Compound, Space group, Case, Method, Result
ZrIn2Ga, I4/mmm, -, PET-OMat-S (machine-learned potential), B0 85 GPa
NiCoCaGe₂, I4̄m2, -3% (001) biaxial strain, PBEsol, εzz (z normal to the (001) plane) 3.334 %
NiCrHf₂, P4/mmm, constrained to the Hf₂CrPt lattice, PBEsol, DOS within ~0.2 eV of EF 1.048 states/eV per atom; Fermi-surface average of vF 2.978 10⁵ m/s; near-EF spin polarization -29.43 %; arithmetic mean of the Voigt and Reuss shear moduli 45.76 GPa; E_Hill 121.5 GPa; elastic constant C11 185.2 GPa
Li₂MgSiS₂Se₂, C2, -, MS0, hole conductivity effective mass (directional harmonic mean) 1.416 mₑ